* TiOsFeAl in F-43m, +1.2% biaxial strain in the (001) plane: PBEsol orbital moment of the most magnetic element 0.078 Bohr magnetons, strain energy per atom 3.734 meV atom⁻¹, average in-plane stress (tensile positive) 4.077 GPa
* BiYSr$_2$O$_2$Te$_3$ in Cm, no. 8, -1.2% biaxial strain in the (001) plane: PBEsol hole eff. mass (directional harmonic avg.) 0.516 m_0, strain energy per atom 2.204 meV atom⁻¹, average in-plane stress (tensile positive) -1.050 GPa
* UPt2Si2 in P4/nmm: HSE06 density of states N(E) averaged over approximately E$_F$ ± 0.2 eV 0.301 states/eV per atom, spin polarisation in the vicinity of the Fermi level 0.92 %, largest atomic spin magnetic moment 2.030 Bohr magnetons [experiment: ordered moment = 1.67 μB (for U)]
* BiCuCa in P4/nmm, no. 129: PBEsol bulk elastic modulus 50 GPa
* Fe$_4$LaBaO$_7$ in I-4, no. 82: r2SCAN largest atomic spin magnetic moment 3.724 Bohr magnetons
* In$_2$Sc$_3$Y$_3$N$_8$ in P2/m, no. 10: DD-RSH-CAM calculated band gap 1.95 eV
* NiPt$_6$VMn in Fmm2, no. 42: PET-OMat-S (machine-learned potential) ΔH$_f$ -0.37 eV atom⁻¹
* Al$_5$Ni$_6$Ge in Cmmm, no. 65: HSE06 density of states N(E) averaged over approximately E$_F$ ± 0.4 eV 0.270 states/eV per atom